First-principles data

We ran DFT-r2SCAN on ThMn12 (I-4m2) and found that its formation enthalpy is 0.01 eV atom⁻¹.
We ran DFT-r2SCAN on ScRhPdSb (F4̄3m, No. 216) and found that its formation enthalpy is -0.82 eV atom⁻¹.